Task: estimate the rev-vdW-DF2 result for SiICH3 adsorbed on Si-terminated tetragonal MoSi2(112) (remark: this method missed its lab check).
Answer: formation energy (against CH4(g), SiH4(g), HI(g) and H2(g)) -1.45 eV

Q: What does r2SCAN+rVV10//rev-vdW-DF2 give for Al(CH3)2ClF adsorbed on the Al/Ir-terminated IrAl(110) surface (remark: the same calculation in rev-vdW-DF2 missed its lab check; some starts fell apart, so it may be short-lived)?
A: The formation energy (against Al(s), CH4(g), HCl(g), HF(g) and H2(g)) is -3.16 eV.

Q: What does rev-vdW-DF2 give for CH3C(C)CHC(CH3)CHO on Ru(10-11) (remark: this method missed its lab check)?
A: The formation energy (against CH4(g), H2O(g) and H2(g)) is 4.36 eV.

Q: What does HISS give for O interstitial in amorphous InGaZnO4 (at a site where it rests at charge 0 as a peroxide ion, with O bonded to Ga at 1.91 Å, Ga at 2.08 Å, and O bonded to Zn at 2.00 Å, In at 2.17 Å, Fermi level at the conduction band minimum, against ½O2) (remark: a learned potential made the glass; not checked against measurements, and a related check on crystals missed; a single hole may be bound too weakly; one site in one model; a lower form of another sort isn't counted)?
A: The formation energy (charge -1) is 0.21 eV.

Q: What does optB88-vdW//rev-vdW-DF2 give for BBB adsorbed on the Ni/Si-terminated NiSi(111) surface (remark: the same calculation in rev-vdW-DF2 missed its lab check; the surface itself rearranges)?
A: The formation energy (against BH3(g) and H2(g)) is -1.49 eV.

Task: estimate the RPBE//rev-vdW-DF2 result for the CHCHCHC–TiSi2(131) adsorption system (Strukturbericht C54 substrate, Si/Ti termination, Miller indices in the a < b < c setting) (remark: the same calculation in rev-vdW-DF2 missed its lab check).
Answer: formation energy (against CH4(g) and H2(g)) 4.95 eV

Task: estimate the HSE06+D3(BJ) result for an N vacancy near the interface of h-BN on monolayer MoS2 (1.8 Å into the h-BN from interface 1, at a site bonded to 3 B, Fermi level at the VBM of monolayer MoS2, against N2 molecules) (remark: one site in one model; not converged with the cell's size; not checked against measurements).
Answer: formation energy (charge +1) 5.38 eV

Q: What does HISS give for V_O defect in the interface region of a-SiO2 on a-InGaZnO4 (2-coordinated site (all Si) in a-SiO2, 4.1 Å away from interface 1, EF at the top of the a-InGaZnO4 valence band, μ set by molecular O2) (remark: one site in one model; not checked against measurements)?
A: The formation energy (charge 0) is 5.99 eV.

Q: What does r2SCAN+rVV10//rev-vdW-DF2 give for SiHCH3(ads) on Mo5Si3(110) with Si termination (remark: the same calculation in rev-vdW-DF2 missed its lab check; some starts fell apart, so it may be short-lived)?
A: The formation energy (against CH4(g), SiH4(g) and H2(g)) is -0.74 eV.

Task: estimate the HISS result for F_O in amorphous Ga-Zn oxide (Ga:Zn = 1:5) (O site originally coordinated by Ga (1.82 Å) and three Zn (1.94, 2.07, 2.11 Å), EF at the CBM, referenced to ½F2 and ½O2) (remark: a learned potential made the glass; not checked against measurements; one site in one model).
Answer: formation energy (charge +1) -0.23 eV

Task: estimate the rev-vdW-DF2 result for SiIOCH3 adsorbed on Si-terminated TaSi2(10-12) (remark: this method missed its lab check; a pose with a barely broken bond is lower; some starts fell apart, so it may be short-lived).
Answer: formation energy (against CH4(g), H2O(g), SiH4(g), HI(g) and H2(g)) -1.36 eV

Q: What does HISS give for near-interface H interstitial in SiO2/Si(110) (2.2 Å into the Si from interface 1, bonded to 2 Si at charge +1, bonded to 1 Si at charge -1, Fermi level at the VBM of Si, against H2 molecules) (remark: one site in one model; not checked against measurements)?
A: The formation energy (charge +1) is 0.28 eV, the formation energy (charge 0) is 1.77 eV and the formation energy (charge -1) is 2.70 eV.

Q: What does r²SCAN give for F_O in amorphous In-Ga-Zn-O (In:Ga:Zn = 5:1:3) (replacing O that had bonds to Zn (1.99 and 2.12 Å) and In (2.08 and 2.19 Å), n-type limit (EF at CBM), ½F2 and ½O2 reservoirs) (remark: a learned potential made the glass; not checked against measurements; one site in one model; may include the glass's own relaxation)?
A: The formation energy (charge +1) is -1.24 eV.

Q: What does DD-PBE0 give for one added water molecule (whole or as two hydroxyls) in amorphous Ga2O3 (at a site beside a void where it rests at charge 0 as two hydroxyls, with O bonded to Ga at 1.90 Å, Ga at 1.97 Å, and O bonded to Ga at 1.91 Å, Ga at 2.02 Å, Fermi level at the conduction band minimum, against water vapour) (remark: a learned potential made the glass; not checked against measurements, and a related check on crystals missed; without dispersion; one site in one model)?
A: The formation energy (charge 0) is -0.58 eV.

Task: estimate the RPBE//rev-vdW-DF2 result for RhH(PF3)2* on the Si-terminated RhSi(011) surface (MnP structure type, axes b < a < c) (remark: the same calculation in rev-vdW-DF2 missed its lab check).
Answer: formation energy (against Rh(s), HF(g), PH3(g) and H2(g)) -4.26 eV

Q: What does r²SCAN give for an N vacancy near the interface of Si3N4 on Si(111) (5.1 Å into the amorphous Si3N4 from interface 2, at a site bonded to 3 Si, Fermi level at the VBM of Si, against N2 molecules) (remark: one site in one model; not converged with the cell's size; not checked against measurements)?
A: The formation energy (charge +1) is 1.97 eV, the formation energy (charge 0) is 3.42 eV and the formation energy (charge -1) is 3.66 eV.

Q: What does HISS give for interstitial H near the interface of Hf0.5Zr0.5O2/SiO2 on Si(001) (1.6 Å into the amorphous SiO2 from interface 1, the upper (001) face of Si against SiO2, bonded to 1 Si at charge +1, bonded to 1 Si at charge -1, Fermi level at the VBM of Si, against H2 molecules) (remark: one site in one model; probably a metastable form; not converged with the cell's size; not checked against measurements)?
A: The formation energy (charge +1) is 0.80 eV.

Q: What does HSE06 give for N_O in amorphous In-Zn oxide (In:Zn = 5:1) (O site, pre-defect bonds 1.86/1.98 Å to Zn and 2.04 Å to In, EF = EC, vs. ½N2 and ½O2) (remark: a learned potential made the glass; not checked against measurements, and a related check on crystals missed; one site in one model)?
A: The formation energy (charge +1) is 4.74 eV and the formation energy (charge -1) is 4.76 eV.

Task: estimate the RPBE//rev-vdW-DF2 result for CH2C(ads) on NbSi2(10-12) with Si termination (remark: the same calculation in rev-vdW-DF2 missed its lab check).
Answer: formation energy (against CH4(g) and H2(g)) 2.59 eV

Task: estimate the rev-vdW-DF2 result for Rh(C2H4)2Cp adsorbed on Al/Rh-terminated RhAl(110) (remark: this method missed its lab check).
Answer: formation energy (against Rh(C2H4)2Cp(g)) -0.78 eV and formation energy (against Rh(s), CH4(g) and H2(g)) 9.62 eV

Q: What does HISS give for V_O containing one H in amorphous In_4Ga_1Zn_1O_x (mean over sites, EF = Ec, versus ½O2 and ½H2) (remark: a learned potential made the glass; not checked against measurements)?
A: The formation energy (charge +1) is 3.56 eV.

Task: estimate the HSE06 (relaxed in HSE06) result for N on O's site in amorphous In-Zn oxide (In:Zn = 1:3) (at an O site originally bonded to Zn at 1.92 Å, Zn at 2.15 Å, In at 2.17 Å, In at 2.43 Å, Fermi level at the conduction band minimum, against ½N2 and ½O2) (remark: a learned potential made the glass; not checked against measurements, and a related check on crystals missed; one site in one model).
Answer: formation energy (charge +1) 5.44 eV

Task: estimate the HSE06 (relaxed in HSE06) result for amorphous indium gallium oxide (In:Ga = 1:2 in atomic ratio) with interstitial oxygen (at a site where it rests at charge 0 as a peroxide ion, with O bonded to Ga at 2.00 Å, In at 2.27 Å, and O bonded to Ga at 1.91 Å, Ga at 2.02 Å, Fermi level at the conduction band minimum, against ½O2) (remark: a learned potential made the glass; not checked against measurements, and a related check on crystals missed; one site in one model).
Answer: formation energy (charge 0) 1.32 eV, formation energy (charge -1) 0.16 eV and formation energy (charge -2) -1.12 eV

Task: estimate the DD-PBE0 result for amorphous indium gallium oxide (In:Ga = 3:1 in atomic ratio) with interstitial oxygen (at a site where it rests at charge 0 as a peroxide ion, with O bonded to In at 2.11 Å, In at 2.13 Å, and O bonded to In at 2.12 Å, Ga at 2.14 Å, Fermi level at the conduction band minimum, against ½O2) (remark: a learned potential made the glass; not checked against measurements, and a related check on crystals missed; a single hole may be bound too weakly; one site in one model).
Answer: formation energy (charge -1) 0.70 eV